* N on Si's site with added H near the interface of nitrided SiO2 on 4H-SiC(11-20), Δz = 2.3 Å into 4H-SiC from interface 1: HISS (remark: one site in one model; one charge is only metastable; the passivant doesn't stay bonded at the defect; includes a wider rearrangement of the stack; the same calculation in HSE06 missed its lab check) transition level above valence band of 4H-SiC (0/-1) 6.47 eV, transition level above valence band of 4H-SiC (0/-2) 4.85 eV
* interstitial C near the interface of Al2O3 on 4H-SiC(0001), 3.1 Å into the amorphous Al2O3 from interface 1, the Si face, (0001), of 4H-SiC against Al2O3, bonded to 1 Al + 2 O at charge +2, bonded to 4 Al at charge -4: HISS (remark: one site in one model; a metastable level in HSE06; its depth differs with its charge; the same calculation in HSE06 missed its lab check) transition level above valence band of 4H-SiC (+2/+1) 1.35 eV, transition level above valence band of 4H-SiC (+1/0) 1.34 eV